{"formula": "Mg₂ZnN₂", "sg": "I4/mmm", "xc": "r²SCAN", "D_calc [g/cm^3]": 3.97, "cohesive energy E_c [eV atom⁻¹]": 3.50}